{"compound": "clean (-111) face of ZrO2 in the monoclinic phase", "system": "S atom (bonded to 6 F) of intact adsorbed SF6, coverage 0.75 per nm²", "method": "PBEsol ΔSCF on r²SCAN+rVV10 geometries", "remark": "not checked against measurements; less sure, as electrons probably drifted into a level that the hole pulls down; functionals disagree widely", "S 2p3/2 BE shift from S with 6 bonded F neighbors in SF6 vapor [eV]": -1.63}